Calculated properties

We ran LAK on r²SCAN geometries on Si3Ge (P-4m2) with Tl on 12.5% of the Ge sites (1.5×10²¹ cm⁻³) (ordered alloy, periodic array of neutral dopants, at the undoped r2SCAN lattice, no spin-orbit coupling) (remark: not checked against measurements) and found that its energy of the conduction valley at 0.33 along Γ→Z above the CBM, undoped host is 0.156 eV and its doped-minus-undoped energy of the conduction valley at 0.33 of the way from Γ to Z relative to the conduction band edge is 0.042 eV.